Simulation summary

6-atom Pt cluster on the bare AlN(101̄0) surface, most stable isomer lying flat on the surface by r2SCAN+rVV10 => shortest Pt-Pt distance within the cluster 2.51 Å, shortest distance to a surface N atom 1.97 Å, net Bader charge on the cluster -1.92 e, net Hirshfeld spin moment on the cluster 0.0 μB, adhesion energy against the free cluster frozen in this shape (positive if bound) 12.36 eV